{"formula": "La2TeS", "sg": "P63/mmc", "xc": "LAK", "calculated VBM–CBM gap [eV]": 0.00}
{"formula": "BaMg3", "sg": "Pmmm", "xc": "DFT-HSE06", "calculated VBM–CBM gap [eV]": 0.00}
{"formula": "Ca2HfVN4", "sg": "P2/m", "case": "lattice parameters set to Ca2HfTaN4 values", "xc": "r²SCAN+rVV10", "remark": "doubtful: the cells may be in different spin or electronic states, so their differences needn't come from the stated change", "calculated VBM–CBM gap [eV]": 0.00}
{"formula": "PtGe3S4Se2Te2", "sg": "P1", "xc": "B3PW91", "remark": "doubtful", "calculated VBM–CBM gap [eV]": 0.96}